First-principles data

With BEEF-vdW, we obtain for the (001) surface of Sr2O5I in C2 (11.3 Å thick) (remark: doubtful: it includes the strain energy of another functional's geometry) a surface formation energy of 0.52 J m⁻². Calculations on the (101) surface of ordered CoIn0.2Al0.8 in P4/mmm (11.1 Å thick) with DFT-r2SCAN (remark: doubtful) yield a surface formation energy of 2.16 J m⁻². With HSE03, we obtain for the (010) surface of NbFeGe in Pnma (7.6 Å thick) (remark: doubtful: it includes the strain energy of another functional's geometry) a surface formation energy of 0.63 J m⁻². Calculations on the (010) surface of TiSi in Cmmm (8.3 Å thick) with r2SCAN+rVV10 (remark: doubtful: it includes the strain energy of another functional's geometry) yield a surface formation energy of 1.43 J m⁻². Calculations on the (010) surface of MgY2HfO6 in P2_1/c (8.5 Å thick) with r2SCAN+D3(BJ) yield a surface formation energy of 1.76 J m⁻². Calculations on the (010) surface of MgSc5N6 in C2/m (4.7 Å thick) with HISS (remark: doubtful: it includes the strain energy of another functional's geometry) yield a surface formation energy of 3.44 J m⁻². Calculations on the (010) surface of PtPdSi2 in Pmc21 (12.0 Å film) with DFT (LDA) (remark: doubtful: it includes the strain energy of another functional's geometry) yield a surface formation energy of 2.50 J m⁻². Calculations on the (110) surface of V2NiCu in P4/mmm (7.0 Å thick) with DFT-HSE06 (remark: doubtful: it includes the strain energy of another functional's geometry) yield a surface formation energy of 2.44 J m⁻².